{"compound": "beta-lanthanum scandium borate", "method": "r²SCAN", "mean onsite force constant of the lanthanum atoms [N/m]": 173, "mean onsite force constant of the scandium atoms [N/m]": 261, "mean onsite force constant of the boron atoms [N/m]": 611, "mean onsite force constant of the oxygen atoms [N/m]": 322}
{"compound": "Ba7Pd(BO3)6", "space_group": "#148", "method": "r²SCAN", "mean onsite force constant of the barium atoms [N/m]": 106, "mean onsite force constant of the palladium atoms [N/m]": 503, "mean onsite force constant of the boron atoms [N/m]": 584, "mean onsite force constant of the oxygen atoms [N/m]": 284}
{"compound": "Sm2Co(SO4)2(TeO3)2", "space_group": "#2", "method": "r²SCAN+U", "mean onsite force constant of the samarium atoms [N/m]": 211, "mean onsite force constant of the cobalt atoms [N/m]": 189, "mean onsite force constant of the tellurium atoms [N/m]": 489, "mean onsite force constant of the sulfur atoms [N/m]": 1229, "mean onsite force constant of the oxygen atoms [N/m]": 300}
{"compound": "beta-potassium ditelluride", "method": "r²SCAN+rVV10", "mean onsite force constant of the potassium atoms [N/m]": 28, "mean onsite force constant of the tellurium atoms [N/m]": 61}
{"compound": "Tm2Cu(SO4)2(TeO3)2", "space_group": "P-1", "method": "r²SCAN", "mean onsite force constant of the thulium atoms [N/m]": 208, "mean onsite force constant of the copper atoms [N/m]": 207, "mean onsite force constant of the tellurium atoms [N/m]": 465, "mean onsite force constant of the sulfur atoms [N/m]": 1235, "mean onsite force constant of the oxygen atoms [N/m]": 305}
{"compound": "potassium hexaiodorhenate (K2ReI6)", "space_group": "#14", "method": "r²SCAN+rVV10", "mean onsite force constant of the potassium atoms [N/m]": 20, "mean onsite force constant of the rhenium atoms [N/m]": 177, "mean onsite force constant of the iodine atoms [N/m]": 62}
{"compound": "magnesium indium selenide (MgIn2Se4)", "space_group": "#166", "method": "r²SCAN+rVV10", "mean onsite force constant of the magnesium atoms [N/m]": 72, "mean onsite force constant of the indium atoms [N/m]": 141, "mean onsite force constant of the selenium atoms [N/m]": 112}
{"compound": "Heusler Ni2NbGa", "space_group": "#225", "method": "r²SCAN", "mean onsite force constant of the nickel atoms [N/m]": 63, "mean onsite force constant of the niobium atoms [N/m]": 189, "mean onsite force constant of the gallium atoms [N/m]": 131}
{"compound": "Sr4MgFe2O6S2", "space_group": "P-4m2", "method": "r²SCAN", "mean onsite force constant of the strontium atoms [N/m]": 114, "mean onsite force constant of the magnesium atoms [N/m]": 105, "mean onsite force constant of the iron atoms [N/m]": 276, "mean onsite force constant of the oxygen atoms [N/m]": 152, "mean onsite force constant of the sulfur atoms [N/m]": 91}
{"compound": "La2MgNiO6", "space_group": "#148", "method": "r²SCAN+U", "mean onsite force constant of the lanthanum atoms [N/m]": 174, "mean onsite force constant of the magnesium atoms [N/m]": 203, "mean onsite force constant of the nickel atoms [N/m]": 585, "mean onsite force constant of the oxygen atoms [N/m]": 186}
{"compound": "PbBi2Po2S2", "space_group": "#166", "method": "r²SCAN+rVV10", "mean onsite force constant of the lead atoms [N/m]": 47, "mean onsite force constant of the bismuth atoms [N/m]": 80, "mean onsite force constant of the polonium atoms [N/m]": 81, "mean onsite force constant of the sulfur atoms [N/m]": 49}
{"compound": "Li10Zn4O9", "space_group": "#137", "method": "r²SCAN", "mean onsite force constant of the lithium atoms [N/m]": 95, "mean onsite force constant of the zinc atoms [N/m]": 172, "mean onsite force constant of the oxygen atoms [N/m]": 176}
{"compound": "MnTi2GeO6", "space_group": "R3", "method": "r²SCAN+U", "mean onsite force constant of the manganese atoms [N/m]": 95, "mean onsite force constant of the titanium atoms [N/m]": 339, "mean onsite force constant of the germanium atoms [N/m]": 155, "mean onsite force constant of the oxygen atoms [N/m]": 173}
{"compound": "YGa2", "space_group": "#191", "method": "r²SCAN", "mean onsite force constant of the yttrium atoms [N/m]": 88, "mean onsite force constant of the gallium atoms [N/m]": 131}
{"compound": "TlHoS2", "space_group": "R-3m", "method": "r²SCAN+rVV10", "mean onsite force constant of the thallium atoms [N/m]": 27, "mean onsite force constant of the holmium atoms [N/m]": 137, "mean onsite force constant of the sulfur atoms [N/m]": 95}
{"compound": "Y5N", "space_group": "#166", "method": "r²SCAN", "mean onsite force constant of the yttrium atoms [N/m]": 91, "mean onsite force constant of the nitrogen atoms [N/m]": 100}